Ag at an Zr site in a-Cu50Zr50, mean value over the sites sampled by DFT-r2SCAN (remark: this method missed its lab check; a learned potential made the glass; only 1 site gave a value; sites were chosen for an easy hop of the host's atom) => activation energy of the vacancy hop relative to that of Zr itself (difference in barriers minus vacancy binding) 0.39 eV